Simulation summary

GGA-PBEsol run on CrIr2 in P-62m, #189, neutral iridium vacancy defect (13-fold site), supercell of 27 atoms finished: density of states within about 0.4 eV of the Fermi level = 1.000 states/eV per atom
GGA-PBEsol run on AgRhF4 in P21/c, #14, neutral rhodium vacancy defect, supercell of 24 atoms (remark: doubtful: the moment doesn't fit the electron count, so bands are partly filled on this k-mesh) finished: net spin moment of the cell = 0.890 μB, largest spin moment on one atom = 0.349 μB
r2SCAN+D3(BJ)-ATM run on Ca4LuB3O10 in Cm, Si substituting for B (site 2 of 2), 1 in 6 finished: net spin moment of the cell = 1 μB, largest spin moment on one atom = 0.118 μB
rVV10 run on CaRh2GeP(100) surface in I4mm, #107, 8.0 Å thick layer finished: density of states within about 0.2 eV of the Fermi level = 0.622 states/eV per atom
SevenNet-l3i5 (machine-learned potential) run on Y2Pd3AgAl4 in P-4m2, #115, neutral aluminum vacancy defect (site 2 of 3), supercell size: 30 atoms, reference: pure elements finished: formation energy = 1.6 eV
LDA run on Mg2BrI3 in Pm, #6, two-dimensional crystal, layer number N = 1 finished: electron affinity = 3.0 eV
r²SCAN run on Mg2In9Sn in P4/mmm, #123 finished: density of states within about 0.4 eV of the Fermi level = 0.410 states/eV per atom
LDA+U run on NaLiZnO2 in C2/m, #12, cobalt substitutional on lithium, 1/6 substitution finished: net spin moment of the cell = 2.074 μB, largest spin moment on one atom = 2.218 μB
MVS run on Ti2NbRu6Al3 in C2/m, #12 finished: density of states within about 0.4 eV of the Fermi level = 0.683 states/eV per atom
optPBE-vdW run on BaMn2C2 in I4/mmm, #139 finished: density of states within about 0.2 eV of the Fermi level = 0.680 states/eV per atom, spin polarisation near the Fermi level = -15.85 %, largest spin moment on one atom = 0.975 μB
HSE run on CuBSTe in I212121 finished: theoretical band gap = 1.7 eV
r2SCAN+rVV10 run on MnNiCu2 in I-4m2, #119 (remark: doubtful: it includes the strain energy of another functional's geometry) finished: formation energy = -0.1 eV/atom
r²SCAN run on YAuSi(11-20) surface in P63mc, #186, 10.6 Å thick layer finished: work function = 4.1 eV
GGA-PBEsol run on Co4V2Si3Ge in Amm2, #38 (remark: doubtful: the cells may be in different spin or electronic states, so their differences needn't come from the stated change) finished: largest spin moment on one atom = 0.876 μB, energy of mixing from Co2VSi2 and Co2VGe2 in the I4/mmm structure = 0.905 meV/atom
GGA-PBEsol run on CaPb3Cu4As4F4 in I4mm finished: formation energy = -1.1 eV/atom
HSE run on Zr2N2O in I4/mmm, neutral Zr interstitial, 25-atom cell (remark: doubtful: the moment doesn't fit the electron count, so bands are partly filled on this k-mesh) finished: theoretical widest gap near the Fermi level = 1.786 eV, theoretical gap between filled and empty levels = 0.000 eV, net spin moment of the cell = 1.5 μB, largest spin moment on one atom = 0.617 μB
r²SCAN run on CrRu5Si4 in P4/mmm, #123, neutral ruthenium vacancy defect (site 3 of 3), supercell of 40 atoms (remark: not the ground state) finished: density of states within about 0.4 eV of the Fermi level = 0.390 states/eV per atom, spin polarisation near the Fermi level = 46.06 %, net spin moment of the cell = 10.53 μB, largest spin moment on one atom = 2.748 μB
DD-r2SCANH run on ZnSi3O7 in Cc, neutral Zn vacancy, 44-atom cell finished: theoretical gap between filled and empty levels = 0.000 eV, net spin moment of the cell = 2 μB, largest spin moment on one atom = 0.744 μB
GGA-PBEsol run on Ti2TaGe(110) surface in P4/mmm, #123, 9.4 Å thick layer finished: work function = 4.5 eV
PET-OMat-S (machine-learned potential) run on YRuZn2 in I4/mmm, #139 finished: volume = 17 Å³/atom
r²SCAN run on Sr4HgPb2 in R-3m, #166 finished: hole mass (harmonic mean over directions) = 0.184 m_e
GGA-PBEsol run on CrRh2 in Cmcm, #63 finished: lowest optical phonon at the zone centre (negative if imaginary) = 116.9 cm⁻¹
HSE run on HfTiGe2O8 in Pm, #6 finished: theoretical widest gap near the Fermi level = 3.613 eV, theoretical gap between filled and empty levels = 3.613 eV
r²SCAN run on Sn2GeTe4 in P-1, #2, neutral germanium vacancy defect, supercell of 35 atoms finished: mean outward shift of the defect site's first shell of neighbours = 0.056 Å, largest shift of a host atom = 0.245 Å
MVS run on Hf2N(010) surface in Pnnm, #58, 13.6 Å thick layer finished: density of states within about 0.2 eV of the Fermi level = 0.502 states/eV per atom
rVV10 run on SnGeS3 in P21/c, #14, two-dimensional crystal, layer number N = 1 finished: electron affinity = 4.1 eV
GGA-PBEsol run on In2Ga2PSb3 in Amm2, neutral Sb-on-P antisite, 32-atom cell, from the pure elements finished: formation energy = 0.0 eV
GGA-PBEsol run on La2Pd4Ge3As in P4mm, #99, neutral lanthanum vacancy defect (next to 8 Ge and 8 Pd), supercell of 30 atoms finished: density of states within about 0.4 eV of the Fermi level = 0.554 states/eV per atom
PET-OMat-S (machine-learned potential) run on Ti2Ru in P4/mmm, #123, neutral titanium vacancy defect (14-fold site), 24-atom supercell, Ti-rich conditions finished: formation energy = 2.6 eV
r²SCAN run on SrAu3Sn2 in P-1 finished: lattice constant a = 4.863 Å, lattice constant b = 6.861 Å, lattice constant c = 8.905 Å
optB86b-vdW run on LaPtAuSi2 in P4/nmm, #129 (remark: doubtful: it includes the strain energy of another functional's geometry) finished: formation energy = -1.0 eV/atom
GGA-PBEsol run on LaFe2PN(100) surface in Cmcm, #63, 3.7 Å thick layer finished: density of states within about 0.2 eV of the Fermi level = 0.804 states/eV per atom